Compound  Symmetry  System  Method  Remark  Result
IrO2  P42/mnm, #136  vacancy-assisted bismuth migration, Ir sublattice, paired with V_Ir, rich limits at the elemental references or the onset of spontaneous vacancy formation, other compounds not considered  optB86b-vdW on r²SCAN geometries  the same calculation in r2SCAN missed its lab check; diffusion in real samples may be far faster  activation energy for diffusion including vacancy formation in the iridium-rich limit 7.16 eV; activation energy for diffusion including vacancy formation in the oxygen-rich limit 4.32 eV
a-HfO2 between two TiN(001) contacts  -  O atom (bonded to 3 Hf at 2.01 to 2.20 Å; 3.1 Å from the defect's centre; 4.3 Å into the amorphous HfO2 from the electrode's outer plane) at interstitial N (2.2 Å into the amorphous HfO2 from the electrode's outer plane) in a stack  PBEsol ΔSCF on r²SCAN geometries  atoms' shifts narrowly missed their lab check; one small model of the interface; the stack has a lower, rebuilt form; includes a wider rearrangement of the stack; the shift's zero is unsure by a few tenths of an eV  E_B(O 1s) − ⟨E_B⟩(O 1s in defect-free amorphous HfO2, 3–5.5 Å from the metal) -0.86 eV; initial-state binding-energy shift ΔE_init of O 1s w.r.t. the site average in pristine a-HfO2 at a distance of 3 to 5.5 Å from the metal -0.92 eV; final-state term of ΔE_B(O 1s) relative to the mean E_B at 3–5.5 Å from the metal in defect-free amorphous HfO2 0.06 eV
GaP  -  manganese-for-gallium substitution, net charge 0, S = 2 spin state, roughly trigonal (C_3v)  PBEsol on HSE06 geometries  -  net spin magnetization summed over all Ga sites 0.17 electrons; net spin magnetization summed over all Mn sites 3.95 electrons; net spin magnetization summed over all P sites -0.13 electrons
Pd substituting for one Ru atom at a depth of 2.3 Å in Ru(10-11)  -  -  r²SCAN+rVV10 on rescaled rev-vdW-DF2 geometries  the same calculation in rev-vdW-DF2 missed its lab check on pure metals  Pd-for-Ru substitution energy vs. solid palladium and ruthenium 0.89 eV; segregation energy E_seg with respect to the same type of site at a depth of 4.4 Å (negative if this site is favoured) 0.34 eV
GaN with dual cation substitution by Zn (8.33%) and Zr (8.33%) in the layered-hexagonal (h-BN-type) phase, layers held planar  -  pinned to the wurtzite polymorph's (0001) surface mesh, biaxial in-plane strain of 0%, cation disorder from a single Ga40Zn4Zr4N48 SQS  GGA-PBEsol  not checked against measurements  a-axis lattice parameter 3.227 Å; unit-cell dimension along the c axis 5.030 Å
first transition state in the aqueous cleavage of the Si-H bond of Si(SiH3)3-H (a cluster model of silicon) by HF  -  2 further explicit waters, etchant at 1 mol/L, associative path; at this point: Si-F forms and 2 H transfers  ωB97M-V/SMD//B3LYP-D4  -  Si–H(leaving group) Wiberg bond index 0.87; IAO partial charge of the central Si 0.42 e; IAO charge q(H) of the leaving atom -0.17 e; Wiberg index of the developing Si···F bond 0.33
a-SiO2 with OH:Si = 1:6 (Si36O75H6 cell)  -  reaction Si-OH + HBr → Si-Br + H2O of one molecule with one Si-OH bond, local environment of one typical 1.61 Å bond: 4 O around the attacked Si, 1 H and 1 Si on the leaving O, whose remaining bond makes 120° with that bond  r²SCAN on r²SCAN+rVV10 geometries  the same calculation in r2SCAN+rVV10 missed its lab check on reaction energies; the glass is a bond-switching model  final-state energy relative to the free reactant molecule and pristine glass (by-product in the gas phase, negative if exoergic) 0.57 eV
clean (110) surface of tantalum  -  C atom (in C2H6Ga; bonded to 3 H and Ga) of the adsorbed product of the step GaMe3 → GaMe2* + Me*, adsorbed at a surface density of 0.81 × 10¹⁴ per cm²  RPBE ΔSCF on r²SCAN+rVV10 geometries  its lab check passed, but had no case like this; the product may have lower forms  C 1s binding energy (referenced to the Fermi level, calibrated to one measured line) 283.65 eV
MgO  Fm-3m  B on Mg's site next to B on Mg's site, charge -1, spin 1/2, about C2v symmetry, nucleus: O with 1 B at 1.44 Å and 4 Mg at 1.97 to 2.23 Å, 1.44 Å from the atom with the most spin, mean of 2 alike  HSE06  -  ¹⁷O HFC principal value A_ii (lowest in magnitude) 3.84 MHz; oxygen-17 hyperfine interaction tensor eigenvalue with the middle absolute value 4.68 MHz; oxygen-17 hyperfine interaction tensor eigenvalue farthest from zero -17.6 MHz; core correction A_1c to the ¹⁷O Fermi-contact hyperfine coupling 4.70 MHz
(110) face of bare copper  -  ordered monolayer of the amine C10H6F17N (R-NH2 → RNH2*, R = 1H,1H,2H,2H-perfluorodecyl), grafting density 2.79 molecules/nm², 1 per simulation cell  BEEF-vdW on rev-vdW-DF2 geometries  not checked against measurements  φ (uncoated substrate) 4.65 eV
HCO on PF3-precovered Ir(111) (2.9 PF3/nm²)  -  slab area 1.03 × 10⁻¹⁴ cm² per cell  rev-vdW-DF2  -  total net Bader charge summed over the adsorbate atoms -0.25 e; adsorption-induced work function shift Δφ -0.18 eV; largest harmonic frequency of the adsorbed species 2903 cm-1
V_As + H near the Al2O3/In0.5Ga0.5As(001) interface with cation termination  -  In0.5Ga0.5As side, 2.0 Å from interface 1, i.e. the upper (001) face of In0.5Ga0.5As with cation termination meeting Al2O3  HISS  one site in one model; includes a wider rearrangement of the stack; the passivant doesn't stay bonded at the defect; not checked against measurements  detachment energy of hydrogen as a free atom, with the charge state staying at -1 1.25 eV; detachment energy of hydrogen as a free atom, with the charge state staying at -2 2.76 eV
amorphous In-Ga-Zn-O (In:Ga:Zn = 1:3:6)  -  O atom (of a hydroxyl; neighbours Zn at 2.02 Å (which has 4 O), Ga at 2.10 Å (5 O), Zn at 2.28 Å (3 O); H at 0.967 Å; 0.97 Å from the defect) at interstitial H (charge -1; as a hydroxyl; nearest metals Zn at 2.3 Å, Zn at 2.5 Å, Ga at 2.6 Å, Ga at 2.6 Å and Zn at 2.7 Å)  HSE06 on r²SCAN geometries  such values missed their lab check; a learned potential made the glass; it may ionize in a larger cell; metals trap two of the electrons, and in HSE06 such forms are almost never as stable as charge +1  ¹⁷O quadrupole coupling constant (C_Q) -6.33 MHz; η_Q 0.16
gaseous RhCp(CO)(OH2)  -  name: aqua(carbonyl)(cyclopentadienyl)rhodium  G0W0@ωB97X-D3(BJ)//ωB97X-D3(BJ)  not checked against measurements  ionisation energy of occupied level 7, counted from the highest, degenerate levels grouped 12.9 eV; ionisation energy of occupied level 8, counted from the highest, degenerate levels grouped 13.4 eV; ionisation energy of occupied level 9, counted from the highest, degenerate levels grouped 13.9 eV; ionisation energy of occupied level 10, counted from the highest, degenerate levels grouped 14.0 eV; ionisation energy of occupied level 11, counted from the highest, degenerate levels grouped 14.6 eV; ionisation energy of occupied level 12, counted from the highest, degenerate levels grouped 14.9 eV
Si3H8* → SiH3SiHSiH3* + H* on Si-terminated PtSi(011) (b < a < c) with 15.8 Si nm⁻² preadsorbed  -  slab area 1.58 × 10⁻¹⁴ cm² per cell  r²SCAN+rVV10//rev-vdW-DF2  not checked against measurements; the surface itself rearranges; the layer rearranges into a lower form than its reference; an adsorbed state may be short-lived; the search may have missed a lower arrangement of the layer  ΔE_r (each adsorbed species calculated separately) -1.34 eV
bare (100)-oriented TiN surface  -  one impact of a neutral 35 eV Ar atom, normal-incidence trajectory aimed 0.1 Å off the highest atom (N), 0.10 Å from N at the top and 0.10 Å from Ti at depth 2.2 Å below the top, slab at 0 K  r²SCAN molecular dynamics  not checked against measurements; one trajectory, not a mean  final count N_broken of broken slab bonds 0.00
gaseous Ta(NEt2)  -  name: (diethylamido)tantalum  binary-encounter-Bethe (BEB) theory on G0W0 levels//ωB97X-D3(BJ)  not checked against measurements  maximum total ionisation cross section by electron impact 22.1 Å²; electron energy at the ionization cross section maximum 64 eV
free-standing monolayer h-BN with a Stone-Wales defect and one adsorbed Re atom  -  -  r²SCAN+rVV10  this method missed its lab check; a site away from the opening is lower  E_bind at the most favourable binding site, free-atom reference, positive when bound 2.77 eV; lowest-energy-site energy with respect to bulk rhenium 5.18 eV; energy relative to an adatom on the pristine sheet at its deepest site -2.55 eV
hydroxylated m-HfO2(-111) with terminal and bridging OH coverages of 2.3 and 2.3 nm⁻²  -  surface Hf atom (bonded to 6 O, and to O of the adsorbate; 1.6 Å below the adsorbate-free surface's top heavy atom) beside the adsorbed product of the step O-Sn(NMe2)3* + H2O → O-Sn(NMe2)2(OH)* + HNMe2 (earlier: Sn(NMe2)4 binds at O-H and loses NMe2 as HNMe2), adsorbed at a surface density of 0.76 × 10¹⁴ per cm²  PBEsol ΔSCF on r²SCAN+rVV10 geometries  its lab check passed, but had no case like this; its calibration, in a metal, may not carry over; the product may have lower forms; less sure for a transition metal in a compound  E_B(Hf 4f7/2) (adsorbate-free surface E_vac = 0, calibrated to one experimental line) 21.14 eV
NW2  I41/amd, #141  migration of the molybdenum interstitial  r²SCAN  -  q_Bader(Mo) at the transition state -0.05 e; local magnetic moment on Mo in the transition state 0 Bohr magnetons; relaxation volume at the saddle point 25.1 Å³; d_min(Mo-N) at the TS 2.28 Å; d_min(Mo-W) at the TS 2.34 Å
hexagonal La2O3  P-3m1, #164  cobalt-for-lanthanum substitution, charge +2, spin 3, about Cs symmetry, nucleus: La with 7 O at 2.32 to 2.77 Å, 3.39 Å from the atom with the most spin  HSE06  hardly checked against measurements for such a metal; a lower, rearranged state exists; the isotropic part lacks core polarization  ¹³⁹La isotropic hyperfine coupling constant 6.02 MHz; lanthanum-139 axial hyperfine parameter b (with A∥ = a + 2b) 1.51 MHz
CoSi2(111) (Si-terminated)/WC-type TaN(0001) (N-terminated) CSL interface with W in place of Co  -  most energetically favourable site, 1 impurity atom per 0.86 nm², cell matching 7:12, misorientation 10.9°, strain on TaN -2.2%/-2.2%  r²SCAN  an idealized interface, with no sites tried inside the TaN; a lower structure may exist; the clean interface may be only metastable  d_min(W-N) at the W solute 2.04 Å; d_min(W-Si) at the W solute 2.46 Å; atoms-in-molecules (AIM) charge of the W solute atom 0.96 e; local magnetic moment of the W solute from Hirshfeld analysis 0.00 Bohr magnetons; tungsten solute atomic volume from Voronoi analysis 11.5 Å³
β-Si3N4(0001) surface with 6.0 NH2/nm² and 6.0 NH/nm²  -  reaction N-H* + Zr(MeCp)2Me(OMe) → N-Zr(MeCp)2(OMe)* + CH4 (first ligand exchange), simulation box cross-sectional area: 1.50 nm2  rev-vdW-DF2//r²SCAN+rVV10  r2SCAN+rVV10 missed its lab check on barriers  activation energy from the adsorbed state 1.59 eV; E(TS) − E(separated reactants) 0.92 eV; activation barrier for the reverse reaction, starting from the adsorbed products 2.07 eV; largest energy rise from any state to any later state along the reaction coordinate, including product desorption 1.59 eV
bare Pd(111)  -  surface Pd atom (bonded to 9 Pd, and to Ru of the adsorbate; 0.1 Å above the adsorbate-free surface's top heavy atom; one of 2 alike) beside intact adsorbed Ru(EtCp)2, coverage 0.95 per nm²  RPBE ΔSCF on r²SCAN+rVV10 geometries  its lab check passed, but had no case like this; partly dissociated, with a bond stretched by over 18%  Pd 3d5/2 binding energy (referenced to the Fermi level, calibrated to one measured line) 335.10 eV; XPS chemical shift of Pd 3d5/2 from the substrate component 0.01 eV
cassiterite (O2Sn)  -  scandium-for-tin substitution, total magnetic moment 1 μB for q = 0 and 0 μB for q = -1  r²SCAN  depends on the cell's size  generalised configuration coordinate offset ΔQ between the 0 and -1 charge states 0.36 amu^½ Å; largest shift in atomic position between the relaxed 0 and -1 charge states 0.01 Å
CHOH* → CH* + OH* on the Si-terminated HfSi(210) surface (b < c < a)  -  -  harmonic transition-state theory on r²SCAN+rVV10//rev-vdW-DF2  the same calculation in rev-vdW-DF2 missed its lab check on barriers  log10(k_f/s⁻¹) at 200 °C 11.0; log10(k_f/s⁻¹) at 300 °C 11.4; log10(k_f/s⁻¹) at 400 °C 11.7; log10 k_b (s⁻¹ per site, unit coverages) at 300 °C -2.9
Ga-Zn-O in the amorphous phase (Ga:Zn at. ratio 5:1)  -  O atom (bonded to 3 Ga; 2.83 Å from the defect) at interstitial H (charge +1; as a hydroxyl; nearest metals Ga at 2.4 Å, Ga at 2.4 Å, Ga at 2.8 Å, Zn at 2.9 Å and Ga at 3.0 Å)  r²SCAN  such values missed their lab check; a learned potential made the glass  ¹⁷O quadrupole coupling constant (C_Q) 5.81 MHz; η_Q 0.44
beta-CSi  -  gallium-for-silicon substitution, 3C polytype, charge 0, spin 1/2, about C3v symmetry, nucleus: C with 4 Si at 1.89 to 1.90 Å, 2.97 Å from the atom with the most spin, mean of 3 alike  DD-PBE0 on HSE06 geometries  -  isotropic ¹³C hyperfine coupling constant 6.02 MHz; dipolar ¹³C hyperfine coupling constant T (A∥ = a_iso + 2T) 5.74 MHz; net unpaired spin inside the atomic Voronoi polyhedron 0.051 electrons
Cl–Si(100)(2×1) with one Si–Cl bond per dimer atom  -  band of the Si-Cl stretch of Cl bonded to Si (the higher in wavenumber of 2 such; one mode per cell), computational cell 1.2 nm² in area  GGA-PBEsol  not checked against measurements  I_IR per cell (E ⊥ surface) 93 km/mol
an N dangling bond (backed by two Si and one Al) with added H near the interface of Si3N4 on the polar faces of Al0.25Ga0.75N  -  1.1 Å into the amorphous Si3N4 from interface 1, the metal face, (0001), of Al0.25Ga0.75N against Si3N4  HSE06  one site in one model; a lower structure may be missing; not checked against measurements  E_b vs. free H atom (E_F = E_v + E_g/2 in Al0.25Ga0.75N, > 0 if bound) 3.75 eV; binding energy relative to an isolated H atom with the Fermi level at the conduction band minimum of Al0.25Ga0.75N (positive = bound) 1.89 eV
CoCl2(10-14) with one added CoCl2 unit  -  reaction Co(HCOO)* + Cl* + HCOOH(g) → Co(HCOO)2* + HCl(g) at the added Co atom (originally bonded to 4 Cl), 1.49 nm² cell  RPBE//r²SCAN+rVV10  not checked against measurements; its electronic state is in doubt  ligand-uptake reaction energy 0.35 eV
Ge(110), with one H on each top Ge atom  -  etch step (*Ge)(*GeH)2GeH + NH3(g) → (*GeH)2GeH(NH2) + *GeH (NH3 breaking the Ge-Ge back bond), 1.36 nm² cell  transition-state theory on r²SCAN+rVV10  this method missed its lab check on barriers  log10 of the forward rate per vacant site (s⁻¹) from the gas at a reactant partial pressure of 1 Torr and 25 °C -16.5; log10 of the forward rate per vacant site (s⁻¹) from the gas at a reactant partial pressure of 1 Torr and 250 °C -8.4; log10 of the forward rate per vacant site (s⁻¹) from the gas at a reactant partial pressure of 1 Torr and 600 °C -3.9; base-10 logarithm of the first-order rate constant in s⁻¹ for reaction of the adsorbed reactant at 25 °C -10.3